* the reaction CCHCC(O)CH2CH2CC* → CCCH2CH2CO* + CCHC* on Ir(100): rev-vdW-DF2 (remark: this method missed its lab check) forward barrier E<sub>a</sub>,fwd, referenced to the adsorbed reactant 1.04 eV
* decomposition of adsorbed Ru(CO)<sub>4</sub> to adsorbed Ru(CO)<sub>3</sub> and adsorbed CO on Ru(0001) with 7.9 preadsorbed O atoms per nm², A = 1.02 nm²: r²SCAN+rVV10//rev-vdW-DF2 (remark: the same calculation in rev-vdW-DF2 missed its lab check on clean surfaces' barriers; a ligand is bound by another atom than usual) forward barrier E<sub>a</sub>,fwd, referenced to the adsorbed reactant 0.21 eV
* reaction Rh(EtCp)(chd)* → Rh(cyclo[C(CHCH3)CHCHCHCH])(chd)* + H* on Rh(100), chd: 1,3-cyclohexadiene: r²SCAN+rVV10//rev-vdW-DF2 (remark: the same calculation in rev-vdW-DF2 missed its lab check) forward barrier E<sub>a</sub>,fwd, referenced to the adsorbed reactant 0.23 eV, transition-state energy relative to the gas-phase reactant -2.10 eV